Formula, Space group, Case, Functional, Remark, Result
Sr3NbAl2O9, P-3m1, "La substituting for Sr (site 2 of 2), 16.7% La", MS-B86bl, -, density of states within about 0.4 eV of the Fermi level 0.277 states/eV per atom
Ni2CuAl2, R3m, "(11-20) surface, 9.3 Å film", DFT-HSE06, -, work function 4.36 eV
Ni2CuAgRu2, Pm, -, DFT-HSE06, doubtful: it includes the strain energy of another functional's geometry, energy of mixing from Ru2AgCu3 and Ru2AgNi3 in the Amm2 structure -3.067 meV/atom
WSe2, P-6m2, "neutral W vacancy (site 2 of 3), 36-atom cell, Se-rich", r2SCAN+rVV10, doubtful, formation energy 3.24 eV
ScKS2, R-3m, "P on the S site, 1 in 14", MACE-MPA-0 (machine-learned potential), -, substitution energy 2.35 eV
W3As5Br, Cm, far pair, DFT-r2SCAN, -, lattice constant a 10.02 Å; lattice constant b 9.977 Å; lattice constant c 7.949 Å; shortest distance between the two Br atoms 3.112 Å
β′-Mg9Si5, -, "Ca on the Mg site (4-fold site), 1 in 18", DFT-r2SCAN, -, mean distance from the doped site to its 4 nearest neighbours 2.890 Å; change in volume per atom 2.954 %
In2Hf, Cmmm, "(010) face, 20.2 Å film", DFT-HSE06, -, work function 3.88 eV
Ag2PtMg6, P-3m1, "(10-11) face, 3.7 Å film", r2SCAN+SOC, doubtful, density of states within about 0.2 eV of the Fermi level 0.463 states/eV per atom
Al3Ag5, -, "(100) film, about 9 Å thick ({103} on the underlying tetragonal axes), with Pd for the outermost Ag", DFT-r2SCAN, -, work function 4.52 eV
CuHf5Sb3, P63/mcm, "Bi on the Sb site, 1 in 12", BEEF-vdW, doubtful: it includes the strain energy of another functional's geometry, substitution energy 1.06 eV
CoCu2, P-6m2, "(11-20) surface, 3.7 Å film", DFT-PBEsol, -, net magnetic moment 0.61 μB per atom